DFT results

The (001) face of FePd₅Cu₆ (space group Immm) (5.7 Å film) was studied in WC, where its density of electronic states g(E) within roughly 0.2 eV on either side of the Fermi level equals 0.631 states/eV per atom, its spin polarization ratio near the Fermi energy equals -41.08 % and its max. atomic spin moment ms equals 3.219 μB.